Simulation summary

HfSi2 (Cmcm), free-standing 1.48 nm diameter [100] nanowire, 39 atoms per repeat, as Hf13Si26 by PBEsol on rescaled r²SCAN geometries (remark: this method missed its lab check on elements' work functions; partly reconstructed from the ideal cut) -> electron work function 4.10 eV
triniobium aluminide (Nb3Al) (Pm-3n, No. 223), unsupported nanowire of diameter 0.86 nm with its axis along [110], made, wire stoichiometry Al6Nb18, 24 atoms in the 1D unit cell by r2SCAN (remark: this method missed its lab check on elements' work functions; magnetic here, unlike the bulk, perhaps spuriously) -> electron work function 3.41 eV
surface-bound CH3O on the mixed Co/Si-terminated (110) plane of CoSi2, periodic surface cell of 1.21 square nanometres by rev-vdW-DF2 (remark: the surface itself rearranges) -> Φ at 10.7 adsorbates per nm² 2.80 eV, mean net charge per adsorbate from Bader analysis, coverage 10.7 per nm² -0.79 e
Ag (Fm-3m), free-standing 1.19 nm thick (111) film, 5 atomic layers, with 6.9 N atoms/nm² adsorbed in an ordered layer on the top face by PBEsol on rescaled r²SCAN geometries (remark: this method missed its lab check on elements' work functions) -> (Φ_top + Φ_bottom)/2 5.38 eV
rhodium (Rh) (Fm-3m, No. 225), unsupported (111) film with a thickness of 3.08 nm, made, 14 layers of atoms, upper face decorated with ordered oxygen adatoms at an areal density of 8 nm⁻² by RPBE on rescaled r²SCAN geometries (remark: this method missed its lab check on elements' work functions) -> (Φ_top + Φ_bottom)/2 5.44 eV
adlayer of dmap on Ni/Si-terminated NiSi(010) (axes b < a < c), 1.73 nm² cell, dmap: 1-dimethylamino-2-propoxide by rev-vdW-DF2 -> Φ at 0.6 adsorbates per nm² 3.94 eV, mean net charge per adsorbate from Bader analysis, coverage 0.6 per nm² -0.83 e, Φ at 1.2 adsorbates per nm² 3.29 eV, mean net charge per adsorbate from Bader analysis, coverage 1.2 per nm² -0.85 e, Φ at 1.7 adsorbates per nm² 2.91 eV, mean net charge per adsorbate from Bader analysis, coverage 1.7 per nm² -0.88 e
initially bare Ta(110), after adsorbing 6.5 O per nm², 0.92 nm² cell by RPBE//r²SCAN+rVV10 (remark: r2SCAN+rVV10 missed its lab check on level shifts) -> φ 4.21 eV, work function change relative to the unmodified surface -0.42 eV
AlSc (Pm-3m, No. 221), unsupported nanowire of diameter 0.64 nm with its axis along [110], made, wire stoichiometry Al4Sc4, 8 atoms in the 1D unit cell by RPBE on rescaled r²SCAN geometries (remark: this method missed its lab check on elements' work functions) -> electron work function 3.13 eV
O-substituted ZrN(100) (9.5 N per nm² replaced, starting from the bare surface), in-plane supercell area: 0.84 nm2 by rev-vdW-DF2//r²SCAN+rVV10 -> φ 3.92 eV, work function change relative to the unmodified surface 1.19 eV
tantalum disilicide (TaSi2) (P6222, No. 180), unsupported (10-10) film with a thickness of 1.2 nm, made, 17 atomic layers, symmetric Si termination, as-cut d_12 = 0.66 Å to the subsurface Si layer by PBEsol on rescaled r²SCAN geometries (remark: this method missed its lab check on elements' work functions) -> electron work function 4.49 eV
Ru2Al3 (I4/mmm), free-standing 2.86 nm thick (001) film, 20 atomic layers, both faces Al-terminated and cut 1.26 Å above the next Ru layer by PBEsol on rescaled r²SCAN geometries (remark: this method missed its lab check on elements' work functions) -> electron work function 3.33 eV
CO overlayer on Al-terminated D023-ZrAl3(110), periodic surface cell of 1.47 square nanometres by rev-vdW-DF2 -> Φ at 8.2 adsorbates per nm² 5.01 eV, mean net charge per adsorbate from Bader analysis, coverage 8.2 per nm² -0.62 e, Φ at 10.2 adsorbates per nm² 5.09 eV, mean net charge per adsorbate from Bader analysis, coverage 10.2 per nm² -0.60 e, Φ at 12.2 adsorbates per nm² 5.46 eV, mean net charge per adsorbate from Bader analysis, coverage 12.2 per nm² -0.65 e